Calculated properties

## clean Ru(0001), O atom (bonded to H and C, and to Ru of the surface) of intact adsorbed EtOH, coverage 0.99 per nm²
r2SCAN on r2SCAN+rVV10 geometries results
Bader atomic charge q(O) in the electronic ground state: -1.17 e
QTAIM charge of O in the presence of the core hole, including the hole's charge: -0.86 e
adsorbate's uptake of Bader electrons in response to core ionisation (overstates the charge transfer): 0.47